Calculated properties

According to r2SCAN, an O atom (neighbours Ga at 1.84 Å (which has 4 O), Ga at 1.86 Å (4 O), Ga at 2.00 Å (4 O); 3.69 Å from the defect) at interstitial H (charge -1; as H on metal; nearest metals Ga at 1.7 Å, Zn at 1.8 Å, Ga at 2.7 Å, Ga at 3.1 Å and In at 3.2 Å) in amorphous In-Ga-Zn oxide (In:Ga:Zn = 2:3:1) (remark: not checked against measurements; a learned potential made the glass; usually not the lowest form at this charge; without the cell's charged background, about 0.2 eV higher per unit of positive charge; with the core hole its sign may differ) has an O 1s XPS binding energy shift (initial-state approximation) referenced to the mean of all O sites in the defect-free film of 0.46 eV and an initial-state O 1s core-level shift (CLS) from the same atom's binding energy in the pristine structure of -0.28 eV.
According to r2SCAN, an In atom (bonded to 6 O; to 5 O without the defect; 2.01 Å from the defect) at an O vacancy with two H 3.5 and 4.1 Å away (charge 0; as two H on metals; the missing O was bonded to 1 In and 2 Ga; the metals nearest to the vacant site are Ga at 2.0 Å, In at 2.0 Å, Ga at 2.3 Å, In at 3.0 Å and In at 3.5 Å) in amorphous In-Ga oxide (In:Ga = 1:2) (remark: not checked against measurements; a learned potential made the glass; with the core hole its sign may differ) has an In 1s XPS binding energy shift (initial-state approximation) referenced to the mean of all In sites in the defect-free film of 0.10 eV and an initial-state In 1s core-level shift (CLS) from the same atom's binding energy in the pristine structure of 0.11 eV.
At the r²SCAN+rVV10 level, tetragonal (P42/nmc) HfO2 with Sc on 6.25% of the cation sites and V on 6.25% of the cation sites (stress-free, one quasi-random Hf28Sc2V2O64 cell) (remark: the tetragonal cell is distorted, and is tetragonal only on average) shows a CN_eff(Sc) of 6.4, an average bond length of Sc of 2.163 Å, a CN_eff(Hf) of 6.5, an average bond length of Hf of 2.127 Å, a CN_eff(V) of 4.0 and an average bond length of V of 1.747 Å.
According to r2SCAN, the complex formed by N-site P and N-site S (PN–SN) in α-GaN (charge +1, atom: P with 4 Ga at 2.18 to 2.21 Å, part of the defect) has a QTAIM atomic charge of P in the ground state of -1.02 e.
At the PBEsol level, the band of the rock of CH3 bonded to Al and Rh (the lower in wavenumber of 2 such; one mode per cell) at the reacting site after the step AlMe3 → AlMe2* + Me* on uncovered (111) face of rhodium (1.0 nm² cell) (remark: not checked against measurements; the product may have lower forms) shows a surface-normal component of the infrared intensity per cell of 1.9 km/mol.
At the r²SCAN on HSE06 geometries level, Pt on Al's site in α-Al2O3 in R-3c (charge 0, spin 1/2, about C1 symmetry, nucleus: O with 3 Al at 1.81 to 1.96 Å and 1 Pt at 2.19 Å, 2.19 Å from the atom with the most spin) (remark: in a test radical the isotropic part was over 25% off the all-electron value) shows an isotropic ¹⁷O hyperfine constant A_iso of -103 MHz and an anisotropic part b of the ¹⁷O hyperfine interaction (A∥ = a_iso + 2b) of -27.3 MHz.
At the DD-RSH-CAM level, Mn on Sc's site in ScAl7N8 in Cm (an ordered alloy) (remark: less sure for a partly filled d or f shell; the carriers may be the host's own; a charge may not be stable; this method missed its lab check) shows a (2+/3+) level relative to the valence band maximum of 0.51 eV and a (2+/3+) level's depth below the conduction band minimum of 5.49 eV.
At the ωB97X-D3(BJ) level, the transition state of the gas-phase ligand exchange Ti(N(CH3)2)2Cl2 + SiH2Cl2 → Ti(N(CH3)2)Cl3 + SiH2ClN(CH3)2 (singlet path, step 2 of 2) shows a titanium–nitrogen distance for the bond that the reaction cleaves of 2.13 Å, a Ti-N MBO (bond broken on reaction) of 0.55, a silicon–chlorine distance for the bond that the reaction cleaves of 2.35 Å, a Si-Cl MBO (bond broken on reaction) of 0.59, a Ti–Cl distance (bond formed in the reaction) of 2.45 Å and a Ti-Cl MBO (bond formed on reaction) of 0.64.
According to ωB97X-D3(BJ), the transition state of the gas-phase ligand exchange TaH3Cp2 + Zn(C2H5)2 → TaH2(C2H5)Cp2 + ZnH(C2H5) (singlet path) has a bond-breaking Ta···H distance of 1.85 Å, a breaking-bond Ta-H MBO of 0.50, a bond-breaking Zn···C distance of 2.34 Å, a breaking-bond Zn-C MBO of 0.28, a Ta···C separation in the nascent bond of 2.42 Å and a Mayer bond order of the developing tantalum–carbon bond of 0.74.
According to rev-vdW-DF2, SiH4 on F-precovered Mo(321) (10.8 F/nm²) (1.11 nm² cell) (remark: a rough estimate, and no saddle; the path's top lies elsewhere) has an E_pen through the adlayer (relative to the gas phase) of 0.33 eV.
According to CCSD(T)//ωB97X-D3(BJ), gaseous YPhCl2 (name: dichloro(phenyl)yttrium) (remark: not checked against measurements) has a vertical ionisation energy (VIE) of 9.30 eV, an ionization energy (adiabatic, cation rearranged) of 7.81 eV, an EA_vert of 0.94 eV, an adiabatic EA (anion rearranges during geometry optimization) of 1.31 eV and a VDE (rearranged anion) of 1.51 eV.
At the HSE06-D3(BJ)//r²SCAN+rVV10 level, the etch step (*Ge)GeH3 → *GeH + GeH2(g) (GeH2 leaving) on Ge(111), with one H on each top Ge atom (1.25 nm² cell) (remark: its k-points omit Γ, so the gap may be too wide) shows a calculated band gap of the thin slab before the reaction step, including surface states of 1.82 eV, a position of the slab's highest filled level prior to reaction, with the vacuum level set to zero of -4.86 eV, an E_LUMO (slab, before reaction, vs. vacuum) of -3.04 eV, a calculated E_g (thin slab with surface states, after the step, any gaseous product desorbed) of 1.82 eV, a highest occupied orbital energy ε_HOMO of the slab relative to E_vac (post-step, any volatile product removed) of -4.87 eV and a lowest unoccupied eigenvalue of the reacted slab, referenced to the vacuum level, with no gas-phase products present of -3.06 eV.
At the rev-vdW-DF2 level, C2H5-precovered Ru(10-15) (5.9 C2H5 per nm²) with adsorbed COOH (1.35 nm² cell) (remark: the layer rearranges into a higher form than its reference, and a lower one may exist; the layer has a lower arrangement that the search missed; the search may have missed a lower arrangement of the layer) shows a q_Bader(ads) of -0.53 e, an adsorption-induced work function change of 0.12 eV and a highest harmonic vibrational frequency of the adsorbate of 3490 cm-1.
According to r2SCAN, an In atom (bonded to 5 O at 2.03 to 2.17 Å) in amorphous In2O3 (defect-free, quenched sample 5) (remark: such values missed their lab check, which had only other elements; a learned potential made the glass) has a quadrupole coupling constant C_Q of ¹¹⁵In of 149 MHz and an asymmetry η_Q of the quadrupole coupling tensor of 0.23.
At the r2SCAN level, one impact of a neutral 25 eV Ar atom on Si(111), with one H on each top Si atom, after 5.2 exchanges per nm² of H for Br (incident along the normal, on a line that passes 0.73 Å from Br 2.2 Å above the top and 0.72 Å from Si at the top, slab at 0 K, at the moment of the greatest force on the projectile) (remark: not checked against measurements; one trajectory, not a mean) shows a P.E. w.r.t. the resting slab and a non-interacting projectile of 14.81 eV.
According to r²SCAN molecular dynamics, one impact of a neutral 25 eV Ne atom on NH2- and NH-terminated a-Si3N4 (rearranged structure) (incident along the normal, on a line that passes 1.12 Å from N 4.2 Å below the top and 0.41 Å from Si 5.2 Å below the top, slab at 0 K, depths below the host's highest atom, negative above it) (remark: one trajectory, not a mean; a learned potential made the glass) has a depth z of the projectile 147.4 fs into the simulation of 0.02 Å.
According to r2SCAN, brittle cleavage parallel to the (210) crystallographic plane of cubic NiAl in Pm-3m, #221 (cut between atomic planes 0.64 Å apart, with Ni outermost on one side and Al on the other) (remark: r2SCAN probably overstates the clean faces' magnetism) has an energy per unit area to pull the two half-crystals rigidly apart by 1.4 Å of 3.111 J m-2, an energy per unit area to pull the two half-crystals rigidly apart by 1.9 Å of 3.810 J m-2, an energy per unit area to pull the two half-crystals rigidly apart by 2.6 Å of 4.320 J m-2, an energy per unit area to pull the two half-crystals rigidly apart by 3.6 Å of 4.613 J m-2 and an unrelaxed cleavage energy at full separation of 4.712 J m-2.
At the r²SCAN+rVV10 level, wurtzite-type Al0.75Sc0.25N doped with silicon on 8.33% of the cation sites and carbon on 8.33% of the anion sites (stress-free, one quasi-random Al32Sc12Si4C4N44 cell, uniform polarization reversal through the layered hexagonal structure) (remark: not checked against measurements) shows a ferroelectric switching barrier of 172.2 meV per formula unit, an energy of the switched state referenced to the as-built state, dopants staying on the same sites of 46.2 meV per formula unit and a P_s along c (ΔP/2) of 118.2 μC/cm².
At the HSE06 level, the complex formed by Ga-site Zn and interstitial H (Zn_Ga–H_i) in zinc-blende GaP in F-43m, #216 (in its lowest form at each charge) (remark: the pair may not be bound; not checked against measurements) shows a lowest principal value of the force dipole tensor at defect charge q = -2, Fermi level at the top of the valence band (positive when it dilates the crystal) of 0.7 eV, an intermediate principal double-force moment of the defect (elastic dipole, positive = expansive), charge -2, Fermi level at the top of the valence band of 2.4 eV and a largest principal value of the elastic dipole tensor in charge state -2 with the Fermi level at the VBM (positive for lattice expansion) of 2.4 eV.
According to r²SCAN on r²SCAN+rVV10 geometries, an O atom (in HO2; bonded to O, and to Hf of the surface) of reacted O3 (split into HO2 (with H from the slab, on Hf) and H2NO (with NH2 from the slab, with no bond to the surface)) on aminated m-HfO2(001) (3.8 μ-NH2 nm⁻², 3.8 μ-OH nm⁻²) (coverage 0.95 per nm²) (remark: the surface is metastable, as it has a lower form; other products may be lower) has a Q_Bader of O (ground state) of -0.48 e, a Q_Bader of O (final state, incl. core-hole charge) of -0.30 e and an adsorbate Bader electron gain in the core-hole state (overstates charge transfer) of 0.36.
At the HSE06 on r²SCAN geometries level, an O atom (bonded to 1 In and 2 Zn at 1.93 to 2.03 Å) in In-Zn-O in the amorphous phase (In:Zn at. ratio 1:3) (defect-free, quenched sample 5) (remark: such values missed their lab check; a learned potential made the glass; the sign means little, as η is near 1) shows a ¹⁷O quadrupolar coupling constant C_Q of -5.11 MHz.
At the PW6B95-D3(BJ)//ωB97X-D3(BJ) level, the gas-phase ligand exchange PtH(MeCp)(CH3)2 + BH3 → PtH2(MeCp)(CH3) + BH2CH3 (remark: not checked against measurements; a lower saddle may exist) shows an enthalpy barrier at 298 K with respect to the free reactants on the singlet potential energy surface of 58.4 kJ/mol.
At the PBEsol ΔSCF on HSE06 geometries level, a Zn atom (bonded to 4 O at 1.96 to 2.07 Å; 2.4 Å from the defect's centre; 6.9 Å into the amorphous InGaZnO4 from the interface) at an O vacancy with added F (charge +1; 6.0 Å into the amorphous InGaZnO4 from the interface) in a stack of amorphous Al2O3 film on amorphous InGaZnO4 (remark: atoms' shifts narrowly missed their lab check; one small model of the interface; includes a wider rearrangement of the stack) shows a Zn 2p core-electron binding energy shift (ΔCEBE), zeroed at the interior average of the amorphous InGaZnO4 film without the defect of -0.20 eV, an initial-state contribution to the Zn 2p core-level shift relative to the mean line position inside defect-free amorphous InGaZnO4 of -0.23 eV and a screening contribution to the Zn 2p binding-energy shift with respect to the average inside the a-InGaZnO4 without the defect of 0.03 eV.
At the r²SCAN+rVV10//rev-vdW-DF2 level, the reaction Sc(cyclo[CCHCHCHCH])(Cp)* → Sc(Cp)* + cyclo[CCHCHCHCH]* on Sc/Si-terminated ScSi(010) (axes c < a < b) (remark: this method puts whole depositions too far uphill) shows a reaction energy with each species adsorbed separately of 1.58 eV.
At the ωB97M-V/C-PCM//B3LYP-D4 level, the attack of HF2⁻, accompanied by NH4⁺, that cleaves the Ge–Si bond of GeH(OH)2-SiH3 (a molecular model of SiGe) in water (3 further explicit waters, etchant at 1 mol/L, its parts already together, associative path) (remark: this method missed its lab check; ωB97M-V's barriers for Ge and SiGe are far above those from measured etch rates) shows an activation free energy at 25 °C (largest rise from the reactants or any earlier minimum) of 152.4 kJ/mol and a decadic logarithm of the Eyring–Polanyi rate per bond in s⁻¹ at 25 °C with the pre-formed etchant complex at 1 mol dm⁻³ of -13.9.
According to r2SCAN, an O atom (bonded to 1 In, 1 Ga and 1 Zn; 2.03 Å from the defect) at interstitial H (charge -1; as a hydroxyl; nearest metals Zn at 2.2 Å, Ga at 2.2 Å, In at 2.7 Å, Zn at 2.8 Å and Ga at 3.1 Å) in a-InGaZnO (In:Ga:Zn = 1:2:1) (remark: such values missed their lab check; a learned potential made the glass; metals trap two of the electrons, and in HSE06 such forms are almost never as stable as charge +1) has a ¹⁷O quadrupolar coupling constant C_Q of 4.34 MHz and an asymmetry η_Q of the quadrupole coupling tensor of 0.20.
According to RPBE ΔSCF on r²SCAN+rVV10 geometries, a Cl atom (in Cl2Ga; bonded to Ga, and to Ta of the surface; one of 2 alike) of reacted GaCl3 (split into Cl2Ga (on Ta) and Cl (on Ta)) on bare cubic TaN(100), distorted (coverage 0.65 per nm²) (remark: its lab check passed, but had no case like this; the thin slab distorts; the surface is metastable, as it has a lower form; the slab is probably too thin, so it may be 0.4 eV off; other products may be lower) has a BE(Cl 2p3/2) relative to the Fermi edge with single-line experimental calibration of 199.01 eV.
At the PBEsol ΔSCF on r²SCAN+rVV10 geometries level, a surface O atom (bonded to H and 3 Cu; 0.1 Å below the adsorbate-free surface's top heavy atom) beside reacted HBr (split into Br (on Cu) and H (on O)) on bare Cu2O(111) surface (coverage 0.81 per nm²) (remark: its lab check passed, but had no case like this; another termination may be more stable; the surface is metastable, as it has a lower form; includes a rearrangement of the slab; other products may be lower) shows an O 1s core ionization energy (relative to the vacuum level of the surface with no adsorbate, calibrated using one experimental peak) of 538.00 eV and a ΔBE(O 1s) vs. the substrate peak of 1.99 eV.
At the r²SCAN+rVV10 on rescaled PBEsol geometries level, an A-step kink (close-packed edge, square microfacet) on (111) terraces of cubic Cu in Fm-3m, #225 (unreconstructed, from the vicinal (659) surface with kinks 8.8 Å apart and terraces 8.3 Å wide) (remark: this method missed its lab check) shows an average thermal kink spacing estimated at 25 °C for non-interacting kinks of 33 nm.
According to PBEsol, bromine atoms randomly occupying aluminum lattice sites in cubic Al in Fm-3m, #225 (5.8 per 100 lattice sites) (remark: the lattice partly rebuilt itself on relaxing; a cell changed shape, which a film might not allow) has a smallest nearest-neighbour separation between bromine atoms of 3.05 Å, a closest Br···Al contact of 2.44 Å and a smallest nearest-neighbour separation between aluminum atoms of 2.60 Å.
According to harmonic transition-state theory on rev-vdW-DF2, the reaction Ti(N(CH3)2)3(Cp)* → Ti(N(CH3)2)2(Cp)* + N(CH3)2* on Si-terminated C54-TiSi2(111) precovered with 3.3 N(CH3)2 per nm² (1.82 nm² cell) (remark: this method missed its lab check on clean surfaces' barriers; may be too fast, as any rise to the separated fragments isn't counted) has a decadic logarithm of the forward rate coefficient in s⁻¹ at 200 °C of -9.3, a decadic logarithm of the forward rate coefficient in s⁻¹ at 300 °C of -5.8, a decadic logarithm of the forward rate coefficient in s⁻¹ at 400 °C of -3.3 and a log10 of the reactive sticking probability at 300 °C, assuming no blocking by the layer of -18.6.
At the PBE0-D3(BJ)/SMD//B3LYP-D4 level, Ge–N bond cleavage in GeF3-NH2 (a cluster model of an oxidized germanium nitride surface) by HCl in aqueous solution (3 further explicit waters, etchant at 1 mol/L, its parts already together, associative path) (remark: this method missed its lab check) shows a ΔG_PC relative to isolated reactants (T = 25 °C) of -78.4 kJ/mol.